First-principles data

compound, system, theory, remark, result
Si, "substitutional Zn atom adjacent to a substitutional In atom (ZnSi–InSi), charge 0, spin 1/2, about Cs symmetry, nucleus: Si with 4 Si at 2.35 to 2.36 Å, 3.78 Å from the atom with the most spin, mean of 2 alike", r2SCAN on HSE06 geometries, the cell is far too small for this state; the isotropic part lacks core polarization, Si-29 contact hyperfine constant -4.18 MHz; ²⁹Si dipolar hyperfine coupling T (A∥ = a_iso + 2T) -1.92 MHz
isolated system of one neutral helium atom and one neutral germanium atom, "lowest-energy electronic solution found, vs. two non-interacting atoms", scalar-relativistic Hartree-Fock, not checked against measurements, interaction energy at a separation of 0.07 Å 7812.4 eV; interaction energy at a separation of 0.1 Å 4582.9 eV; interaction energy at a separation of 0.125 Å 3201.7 eV; interaction energy at a separation of 0.15 Å 2336.2 eV; interaction energy at a separation of 0.2 Å 1339.8 eV; interaction energy at a separation of 0.25 Å 823.3 eV